Computed values

Br4Cs2I2Mn in I4/mmm / r2SCAN+U+rVV10 / magnitude of the Mn quadrupole coupling constant 28.6 MHz / position of the highest-frequency peak in the manganese NQR spectrum 8.59 MHz / I-site Vzz 75.7 ×10²¹ V/m² / quadrupole asymmetry parameter for iodine 0.00 / magnitude of the I quadrupole coupling constant 1260 MHz / position of the highest-frequency peak in the iodine NQR spectrum 378 MHz
Co2Nb2Pd in P4/mbm / r²SCAN / magnitude of the Co quadrupole coupling constant 69.7 MHz / position of the highest-frequency peak in the cobalt NQR spectrum 14.9 MHz / Pd-site Vzz 4.40 ×10²¹ V/m² / quadrupole asymmetry parameter for palladium 0.00 / magnitude of the Pd quadrupole coupling constant 70.3 MHz / position of the highest-frequency peak in the palladium NQR spectrum 21.1 MHz
Co2ZnZr in P4/mmm / r²SCAN / magnitude of the Co quadrupole coupling constant 27.6 MHz / position of the highest-frequency peak in the cobalt NQR spectrum 5.92 MHz / Zn-site Vzz 3.34 ×10²¹ V/m² / quadrupole asymmetry parameter for zinc 0.00 / magnitude of the Zn quadrupole coupling constant 9.86 MHz / position of the highest-frequency peak in the zinc NQR spectrum 2.96 MHz
CuHf4Ir3 in I4/mmm / r²SCAN / magnitude of the Cu quadrupole coupling constant 10.3 MHz / position of the highest-frequency peak in the copper NQR spectrum 5.17 MHz
Fe2HfTa in P4/mmm / r²SCAN / magnitude of the Ta quadrupole coupling constant 324 MHz / position of the highest-frequency peak in the tantalum NQR spectrum 69.0 MHz / Fe-site Vzz -0.44 ×10²¹ V/m² / quadrupole asymmetry parameter for iron 0.61
LaMnGa4 in Cmcm / r²SCAN / magnitude of the Mn quadrupole coupling constant 23.6 MHz / position of the highest-frequency peak in the manganese NQR spectrum 7.06 MHz
CaH8Mg2Ru in P-3m1 / r²SCAN / magnitude of the Mg quadrupole coupling constant 3.20 MHz / position of the highest-frequency peak in the magnesium NQR spectrum 0.960 MHz / Ru-site Vzz 0.93 ×10²¹ V/m² / quadrupole asymmetry parameter for ruthenium 0.00 / magnitude of the Ru quadrupole coupling constant 10.4 MHz / position of the highest-frequency peak in the ruthenium NQR spectrum 3.11 MHz
CuGaAl4 in C2/m / r²SCAN / magnitude of the Ga quadrupole coupling constant 13.7 MHz / position of the highest-frequency peak in the gallium NQR spectrum 7.55 MHz
Al2Ho3Ni6 in Im-3m / r²SCAN / magnitude of the Al quadrupole coupling constant 7.54 MHz / position of the highest-frequency peak in the aluminum NQR spectrum 2.26 MHz
K2Cr2HAsO10 in P32 / r²SCAN / magnitude of the As quadrupole coupling constant 81.4 MHz / position of the highest-frequency peak in the arsenic NQR spectrum 40.8 MHz
Bi2Cl6F3Tl3 in P321 / r2SCAN+rVV10 / magnitude of the Cl quadrupole coupling constant 16.8 MHz / position of the highest-frequency peak in the chlorine NQR spectrum 8.55 MHz / F-site Vzz 6.47 ×10²¹ V/m² / quadrupole asymmetry parameter for fluorine 0.35
Sr2CoReO6 in R-3 / r2SCAN+U / magnitude of the Co quadrupole coupling constant 100 MHz / position of the highest-frequency peak in the cobalt NQR spectrum 21.5 MHz / Re-site Vzz -21.0 ×10²¹ V/m² / quadrupole asymmetry parameter for rhenium 0.00 / magnitude of the Re quadrupole coupling constant 984 MHz / position of the highest-frequency peak in the rhenium NQR spectrum 295 MHz
Ba2CaCuF14Fe2 in C2/c / r2SCAN+U / magnitude of the Ca quadrupole coupling constant 2.37 MHz / position of the highest-frequency peak in the calcium NQR spectrum 0.482 MHz / Cu-site Vzz -21.0 ×10²¹ V/m² / quadrupole asymmetry parameter for copper 0.62 / magnitude of the Cu quadrupole coupling constant 112 MHz / position of the highest-frequency peak in the copper NQR spectrum 59.3 MHz
TmMn2Ge2 in I4/mmm / r²SCAN / magnitude of the Ge quadrupole coupling constant 40.0 MHz / position of the highest-frequency peak in the germanium NQR spectrum 6.66 MHz
Br4Cl2Fr2Po in I4/mmm / r2SCAN+rVV10 / magnitude of the Br quadrupole coupling constant 243 MHz / position of the highest-frequency peak in the bromine NQR spectrum 121 MHz / Cl-site Vzz 14.4 ×10²¹ V/m² / quadrupole asymmetry parameter for chlorine 0.00 / magnitude of the Cl quadrupole coupling constant 28.4 MHz / position of the highest-frequency peak in the chlorine NQR spectrum 14.2 MHz
BF3S2 in C2/c / r2SCAN+rVV10 / magnitude of the S quadrupole coupling constant 44.7 MHz / position of the highest-frequency peak in the sulfur NQR spectrum 23.4 MHz
UNiGe in Pnma / r²SCAN / magnitude of the Ge quadrupole coupling constant 14.0 MHz / position of the highest-frequency peak in the germanium NQR spectrum 2.29 MHz
Ag4S4Ti in I-42m / r²SCAN / magnitude of the S quadrupole coupling constant 2.46 MHz / position of the highest-frequency peak in the sulfur NQR spectrum 1.24 MHz
infinite-layer CaCuO2 / r2SCAN+U / magnitude of the Cu quadrupole coupling constant 14.1 MHz / position of the highest-frequency peak in the copper NQR spectrum 7.03 MHz / O-site Vzz 11.3 ×10²¹ V/m² / quadrupole asymmetry parameter for oxygen 0.38 / magnitude of the O quadrupole coupling constant 6.99 MHz / position of the highest-frequency peak in the oxygen NQR spectrum 2.04 MHz
C17H14FIO2S in P-1 / r2SCAN+rVV10 / magnitude of the I quadrupole coupling constant 1805 MHz / position of the highest-frequency peak in the iodine NQR spectrum 541 MHz / F-site Vzz 27.1 ×10²¹ V/m² / quadrupole asymmetry parameter for fluorine 0.18
PrVO4 in I41/amd / r²SCAN / magnitude of the O quadrupole coupling constant 1.22 MHz / position of the highest-frequency peak in the oxygen NQR spectrum 0.349 MHz
Rb2LiTiSb2 in Ibam / r2SCAN+rVV10 / magnitude of the Li quadrupole coupling constant 0.084 MHz / position of the highest-frequency peak in the lithium NQR spectrum 0.048 MHz / Ti-site Vzz -2.64 ×10²¹ V/m² / quadrupole asymmetry parameter for titanium 0.81 / magnitude of the Ti quadrupole coupling constant 15.8 MHz / position of the highest-frequency peak in the titanium NQR spectrum 3.14 MHz
BiGe4Ni2Y4 in C2/m / r²SCAN / magnitude of the Bi quadrupole coupling constant 679 MHz / position of the highest-frequency peak in the bismuth NQR spectrum 111 MHz
Cl6GaLiPb2 in R3 / r2SCAN+rVV10 / magnitude of the Ga quadrupole coupling constant 2.78 MHz / position of the highest-frequency peak in the gallium NQR spectrum 1.39 MHz
CoHfIn5 in P4/mmm / r²SCAN / magnitude of the Co quadrupole coupling constant 9.54 MHz / position of the highest-frequency peak in the cobalt NQR spectrum 2.04 MHz
BaGeSe2 in Pmc2_1 / r2SCAN+rVV10 / magnitude of the Ge quadrupole coupling constant 68.2 MHz / position of the highest-frequency peak in the germanium NQR spectrum 11.4 MHz
B4Ca2Co2Ir3 in Fmmm / r²SCAN / magnitude of the Co quadrupole coupling constant 30.1 MHz / position of the highest-frequency peak in the cobalt NQR spectrum 5.87 MHz / B-site Vzz 0.69 ×10²¹ V/m² / quadrupole asymmetry parameter for boron 0.55 / magnitude of the B quadrupole coupling constant 0.673 MHz / position of the highest-frequency peak in the boron NQR spectrum 0.353 MHz